First-principles data

Task: estimate the PBE result for Ga4AsBi3 (space group Amm2) (on the lattice of Ga4AsSb3) (remark: without LO-TO splitting).
Answer: ω<sub>max</sub>(Γ) 232 cm^-1

Q: What does SCAN give for V<sub>2</sub>SeS (space group #187) (remark: not the ground state)?
A: The total magnetic moment per atom is 1.28 μ_B/atom.

Q: What does PBE give for KVSe<sub>2</sub> (space group #160)?
A: The density of electronic states g(E) within roughly 0.2 eV on either side of the Fermi level is 1.068 states/eV per atom, the avg. Fermi velocity v<sub>F</sub> is 0.933 10⁵ m/s, the spin polarisation of the electronic states near the Fermi level is 100 % and the maximum local spin moment is 1.936 μ_B.

Q: What does PET-OMat-S (machine-learned potential) give for FePt2Pd (space group Pmmm)?
A: The wavenumber of the lowest-lying optical phonon at the Brillouin zone centre (negative if imaginary) is 87.78 cm^-1.

Q: What does r2SCAN give for RhCu<sub>2</sub> (space group #164)?
A: The atomic volume is 12.5 A^3/atom.

Task: estimate the r2SCAN result for Ag<sub>4</sub>Cu<sub>3</sub>Al (space group #25).
Answer: longest Ag bond length in the first coordination shell 2.867 angstrom

When BaCl2 (Pnma) is measured, the static permittivity is 11.4 (293 K, anhydrous).
Q: What does PBE+D3(BJ) give for BaCl2 (space group P-62m)?
A: The static dielectric constant is 11.8.

Q: What does WC give for FePtNi<sub>6</sub> (space group #123)?
A: The density of electronic states g(E) within roughly 0.2 eV on either side of the Fermi level is 1.202 states/eV per atom, the spin polarisation of the electronic states near the Fermi level is -64.40 % and the maximum local spin moment is 2.893 μ_B.

Task: estimate the PBEsol result for Fe<sub>5</sub>Pt<sub>3</sub>Ni<sub>2</sub> (space group #123) (-0.75% strain applied along the [100] axis).
Answer: atomic volume 12.5 A^3/atom

Task: estimate the GW (G₀W₀@PBEsol) result for rhombohedral perovskite potassium niobium oxide (biaxial ε<sub>∥</sub> = +2%, (0001) plane).
Answer: calculated electronic band gap 4.36 eV

Task: estimate the PW91 result for CdZnO<sub>2</sub> (space group #156) (remark: doubtful: the gap is so narrow that the bands may be crossed or inverted).
Answer: calculated lowest direct bandgap 0.063 eV

Task: estimate the SCAN result for Ge<sub>3</sub>Si (space group #156) (strained +6.75% in shear between [0001] and [11-20]) (remark: doubtful: so small a gap may close between the k-points).
Answer: calculated electronic band gap 0.07 eV

Task: estimate the PBE result for Sn<sub>2</sub>GeC (space group #115).
Answer: density 5.944 g/cm3, mean nearest-neighbour distance 2.381 angstrom, a-axis lattice constant 3.956 angstrom, unit-cell edge length c 5.748 angstrom and avg. NN distance at the Sn site (2 neighbors) 2.309 angstrom

Q: What does MACE-MPA-0 (machine-learned potential) give for Ba<sub>2</sub>NbTiO<sub>6</sub> (space group #123)?
A: The G<sub>Hill</sub> is 87.57 GPa, the Hill-averaged Young's modulus is 221.7 GPa, the Poisson's ratio (Hill) is 0.266, the longitudinal wave speed c<sub>L</sub> in a polycrystal is 6.680 km s⁻¹, the isotropic aggregate V<sub>S</sub> is 3.771 km s⁻¹ and the θ<sub>D</sub> from the mean sound velocity is 520.7 K.

Task: estimate the PBE+D2 result for Na<sub>2</sub>HCl (space group #166).
Answer: wavenumber of the lowest-lying optical phonon at the Brillouin zone centre (negative if imaginary) 147.5 cm^-1

Task: estimate the LDA+SOC result for Zr<sub>2</sub>PtNi (space group #38).
Answer: density of electronic states g(E) within roughly 0.2 eV on either side of the Fermi level 0.641 states/eV per atom and avg. Fermi velocity v<sub>F</sub> 3.204 10⁵ m/s

Task: estimate the PBE result for InAgO (space group #93).
Answer: density of electronic states g(E) within roughly 0.4 eV on either side of the Fermi level 0.262 states/eV per atom

Q: What does LDA give for a sheet of PbO?
A: The calculated lowest direct bandgap is 2.887 eV.

Task: estimate the PET-MAD-S 1.6 (machine-learned potential) result for W<sub>2</sub>GeSi (space group #187).
Answer: wavenumber of the lowest-lying optical phonon at the Brillouin zone centre (negative if imaginary) 154.6 cm^-1

Q: What does r2SCAN+D3(BJ) give for Pt2TeSe3 (space group P2/m) (+2% biaxial strain in the (001) plane)?
A: The atomic volume is 21.8 A^3/atom.

Task: estimate the PBE+D3(BJ) result for PbSiP<sub>2</sub> (space group #160).
Answer: a-axis lattice constant 3.734 angstrom, unit-cell edge length c 25.29 angstrom, density 4.847 g/cm3, mean nearest-neighbour distance 2.341 angstrom, minimum first-shell coordination distance d<sub>min</sub> of P 2.192 angstrom and longest P bond length in the first coordination shell 2.347 angstrom

Q: What does r2SCAN+rVV10 give for trigonal VReS3Se (space group P3m1, #156) (remark: doubtful: it includes the strain energy of another functional's geometry)?
A: The heat of formation is -0.70 eV per atom.

Task: estimate the r2SCAN result for LuSi2 (space group P6/mmm) (+1.5% biaxial strain in the (0001) plane, other dimensions held).
Answer: calculated electronic band gap 0.00 eV

Task: estimate the r2SCAN result for VCo<sub>2</sub>NiSi<sub>2</sub> (space group #31).
Answer: density of electronic states g(E) within roughly 0.4 eV on either side of the Fermi level 0.902 states/eV per atom